First-principles data

crystal & space group & experiment & functional & remark & B/G ratio & longitudinal speed of sound [km s⁻¹] & S-wave velocity VS [km s⁻¹] & mean sound speed [km s⁻¹] & TD [K] & minimum lattice thermal conductivity [W/(m·K)] \\
\hline
B2Cr2Fe5Si & #127 & - & DFT (r2SCAN) & metallic, and in good metals electrons carry most of the heat & 1.27 & 7.27 & 4.51 & 4.97 & 689 & 2.0 \\
C2Ga2HfNb3 & #156 & - & DFT (r2SCAN) & metallic, and in good metals electrons carry most of the heat & 1.60 & 6.16 & 3.60 & 3.99 & 483 & 1.2 \\
La2O8Ti2Zn & #115 & - & DFT (r2SCAN) & - & 2.58 & 6.48 & 3.28 & 3.67 & 461 & 1.3 \\
Cu8In3Mg & #156 & - & DFT (r2SCAN) & metallic, and in good metals electrons carry most of the heat & 2.52 & 4.59 & 2.34 & 2.62 & 321 & 0.87 \\
Ga3PtSc2 & #156 & - & DFT (r2SCAN) & metallic, and in good metals electrons carry most of the heat & 2.21 & 4.55 & 2.41 & 2.70 & 307 & 0.76 \\
CoSi & #62 & CoSi (phase not stated): Debye temperature = 625 K (from elastic constants, calculated from measured elastic constants) & DFT (r2SCAN) & - & 1.43 & 7.71 & 4.64 & 5.13 & 677 & 1.9 \\
CoO14S2Tb2Te2 & #2 & - & r²SCAN+U & - & 1.67 & 4.12 & 2.37 & 2.64 & 328 & 0.86 \\
Sc4Mg5In & C2/m & - & DFT (r2SCAN) & metallic, and in good metals electrons carry most of the heat & 1.64 & 5.61 & 3.25 & 3.61 & 379 & 0.84 \\
Ba2Cu2O13P2Te2 & #15 & - & DFT (r2SCAN) & - & 2.35 & 4.38 & 2.28 & 2.55 & 315 & 0.86 \\
CsGdHgSe3 & #63 & - & r²SCAN+rVV10 & - & 1.55 & 2.81 & 1.66 & 1.84 & 174 & 0.34 \\
AuMg2PtSc2Zn2 & #115 & - & DFT (r2SCAN) & metallic, and in good metals electrons carry most of the heat & 2.36 & 4.40 & 2.29 & 2.56 & 294 & 0.74 \\
BaInGa3 & I4mm & - & DFT (r2SCAN) & metallic, and in good metals electrons carry most of the heat & 1.87 & 3.65 & 2.04 & 2.27 & 233 & 0.51 \\